Calculated properties

Compound  System  Theory  Remark  Work function with the adsorbate present [eV]
bare Ta(110)  intact adsorbed EtOH, coverage 0.81 per nm²  r²SCAN on r²SCAN+rVV10 geometries  at best metastable, as a reacted form is lower  4.01